We ran HSE on Zr3Nb2N5 (No. 12) and found that its DOS within ~0.2 eV of E_F is 0.251 states/eV per atom. When the (10-10) surface of CaPt2 (P63/mmc) (13.9 Å film) is calculated with HSE, the DOS within ~0.2 eV of E_F is 0.481 states/eV per atom. We ran r2SCAN+D3(BJ)+SOC on an Ir2PdGa3(110) slab (No. 123) (film thickness 10.3 Å) and found that its DOS within ~0.2 eV of E_F is 0.395 states/eV per atom. When Sc2AsTe (No. 166) is calculated with r²SCAN, the DOS within ~0.2 eV of E_F is 0.462 states/eV per atom and the mean Fermi speed is 4.711 10⁵ m/s. When the (100) surface of CrRh (Cmmm) (5.7 Å film) is calculated with vdW-DF-C09, the DOS within ~0.2 eV of E_F is 1.132 states/eV per atom. We ran GGA-PBEsol on a MgSc5Ir4(110) slab (No. 123) (film thickness 6.6 Å) and found that its DOS within ~0.2 eV of E_F is 0.740 states/eV per atom. We ran optB86b-vdW on a (100)-cut slab of SrPd4Si4 (≈8-Å-thick layer with the outermost Pd substituted by Pt, indices in the ordered crystal's lattice basis) and found that its DOS within ~0.2 eV of E_F is 0.354 states/eV per atom. We ran r²SCAN on the (001) surface of BaPdZn2 (Cmcm) (7.6 Å film) and found that its DOS within ~0.2 eV of E_F is 0.425 states/eV per atom. We ran SCAN+rVV10 on BaBi5 (Immm) and found that its DOS within ~0.2 eV of E_F is 0.600 states/eV per atom. We ran PBEsol+SOC on a (11-20)-cut slab of LaIrAs2 (≈10-Å-thick layer with the outermost La substituted by Ce, indices in the ordered crystal's lattice basis) and found that its DOS within ~0.2 eV of E_F is 1.213 states/eV per atom, its largest single-site spin moment (m_max) is 0.714 μ_B and its magnitude of the largest atomic orbital magnetic moment is 0.729 μ_B. When CaAu2GaAl (No. 129) is calculated with DFT-LDA, the DOS within ~0.2 eV of E_F is 0.436 states/eV per atom. We ran HSE on a Co2Pt2Cu3(001) slab (No. 12) (film thickness 11.9 Å) and found that its DOS within ~0.2 eV of E_F is 0.329 states/eV per atom, its degree of spin polarisation around E_F is -22.50 % and its largest single-site spin moment (m_max) is 2.390 μ_B.